DFT results

Compound & Space group & System & Theory & Remark & Ionization energy [eV] \\
\hline
TlCuHfS3 & Cmcm & (011) surface, ending in Cu over S, from the bulk band edges & HSE06 hybrid DFT & - & 5.7 \\
beta-K2SO4-type Cs$_2$ZnCl$_4$ & - & (100) face, top layer Cl, then Cs, from the bulk band edges & HSE06 hybrid DFT & - & 7.1 \\
Cu$_5$V$_2$O$_{10}$ & P2$_1$/c, #14 & (10$\bar{2}$) face, top layer 0.5 O (out of 2 O), then Cu (out of Cu$_2$O), half a plane of O, Cu, O, half a plane of O, CuO (out of Cu$_2$O), 1.5 O (out of 2 O) and VO, from the bulk band edges & r2SCAN meta-GGA & - & 6.0 \\
gamma-CoV2O6 & P-1 & (010) surface, ending in 3 O over V, from the bulk band edges & r2SCAN+U & - & 7.5 \\
CsMnI3 & P63/mmc & (10-11) surface, ending in half a plane of I over CsI, from the bulk band edges & r2SCAN+U+rVV10 & - & 6.0 \\
Ba3W2O9 & R-3c & (01-12) surface, ending in O over BaO, from the bulk band edges & HSE06 hybrid DFT & - & 7.1 \\
Hg2CdS3 & Cc & (010) surface, ending in HgCdS2 over HgCdS2, from the bulk band edges & HSE06 hybrid DFT & - & 6.3 \\
MgCrO$_4$ & C2/m, #12 & (110) face, top layer O, then O and Mg, from the bulk band edges & HSE06 hybrid DFT & - & 8.1 \\
antifluorite Mg$_2$Ge & - & (110) face, top layer half a plane of Mg$_2$Ge, then Mg$_2$Ge, from the bulk band edges & r2SCAN meta-GGA & - & 3.8 \\
BaLaCuS$_3$ & Pnma, #62 & (101) face, top layer Ba, then S, S and S, from the bulk band edges & HSE06 hybrid DFT & - & 3.8 \\
Sr$_2$InWO$_6$ & P2$_1$/c, #14 & (011) face, top layer half a plane of In, then O, from the bulk band edges & r2SCAN+U & - & 3.6 \\
columbite CoNb$_2$O$_6$ & - & (010) face, top layer 6 O, then Co, from the bulk band edges & HSE06 hybrid DFT & - & 8.0 \\
Ca3MnN3 & Cmcm & (010) surface, ending in Ca over 2 Ca, from the bulk band edges & HSE06 hybrid DFT & The ionisation energy lies outside the usual range, so it may be wrong & 2.5 \\
stannite CZGS & - & (110) slab, top layer a half-occupied layer of Cu₂S₂, then ZnGeS₂, from the bulk band edges & HSE06 hybrid DFT & - & 6.2 \\
GeSi7 & P-43m & (100) surface, ending in GeSi over 2 Si, from the bulk band edges & r2SCAN meta-GGA & - & 5.0 \\
Ag$_2$CuAsO$_4$ & P1, #1 & (112) face, top layer half a plane of O, then O, O and O, from the bulk band edges & r2SCAN meta-GGA & - & 5.8 \\
ZrSe$_3$ & Cmcm, #63 & (130) face, top layer Se, then Se (out of ZrSe), Zr (out of ZrSe), Se and Se, from the bulk band edges & r2SCAN+rVV10 & - & 5.3 \\
RbK2TbV2O8 & P-3m1 & (0001) surface, ending in half a plane of Rb over O, from the bulk band edges & HSE06 hybrid DFT & 4f levels left out & 7.0 \\
orthorhombic AgF$_2$ & - & (001) face, top layer F, then Ag, from the bulk band edges & r2SCAN meta-GGA & - & 7.5 \\
Mg$_5$CdO$_6$ & C2/m, #12 & (111) face, top layer Mg$_2$O, then O, from the bulk band edges & HSE06 hybrid DFT & - & 5.6 \\
InGaAlSb$_3$ & Imm2, #44 & (001) face, top layer In, then Sb and Al, from the bulk band edges & r2SCAN+rVV10 & - & 4.2 \\
dittmarite-type KNiPO$_4$·H$_2$O & - & (010) face, top layer K, then O, from the bulk band edges & HSE06 hybrid DFT & - & 5.5 \\
ZrMoO$_5$ & C2/c, #15 & (001) face, top layer half a plane of Zr, then O, from the bulk band edges & r2SCAN meta-GGA & - & 8.0 \\
FeMo$_2$S$_4$ & C2/c, #15 & (001) face, top layer half a plane of Fe, then S, from the bulk band edges & HSE06 hybrid DFT & - & 4.0 \\
Sr$_4$Bi$_2$O & I4/mmm, #139 & (101) face, top layer Sr, then Bi, from the bulk band edges & HSE06 hybrid DFT & - & 2.9 \\
LiRuF$_6$ & R$\bar{3}$, #148 & (01$\bar{1}$2) face, top layer F, then 2 F, from the bulk band edges & r2SCAN meta-GGA & - & 9.2 \\
BaCuSF & P4/nmm, #129 & (100) face, top layer BaCuSF, then BaCuSF, from the bulk band edges & r2SCAN meta-GGA & - & 3.1 \\
Sc$_6$WO$_{12}$ & R$\bar{3}$, #148 & (11$\bar{2}$0) face, top layer Sc, then O, O, Sc and O, from the bulk band edges & HSE06 hybrid DFT & - & 6.0 \\
RbNiBr$_3$ & P6$_3$/mmc, #194 & (11$\bar{2}$0) face, top layer Br, then RbNiBr, from the bulk band edges & r2SCAN+U+rVV10 & - & 6.8 \\
InAlN2 & Pna21 & (010) surface, ending in N over InAl, from the bulk band edges & HSE06 hybrid DFT & - & 6.4 \\
melilite-type Pr$_2$Be$_2$GeO$_7$ & - & (100) face, top layer O, then Pr, from the bulk band edges & HSE06 hybrid DFT & 4f levels left out & 6.5 \\
chalcopyrite CdSiP$_2$ & - & (001) face, top layer half a plane of P, then CdSi, from the bulk band edges & r2SCAN meta-GGA & - & 5.9 \\